Computed values

* fluorite-type SrCl2 (space group Fm-3m), (331) face: r2SCAN meta-GGA surface formation energy 0.29 J/m²